| crystal | system | theory | remark | share of the named motion in the band [%] |
|---|---|---|---|---|
| hydroxylated α-cristobalite SiO2(101) (single silanols, 4.9 OH/nm²) | band of the bend of CH bonded to two C and O (mixed with the umbrella of CH3 bonded to C; 2 modes per cell) at the reacting site after the step O-SiMe3* + AlMe2(OiPr) → O-AlMe(OiPr)* + SiMe4 (earlier: SiMe3(NMe2) binds at O-H and loses NMe2 as HNMe2), simulation cell of 1.6 nm² | r2SCAN+rVV10 | the product may have lower forms | 65 |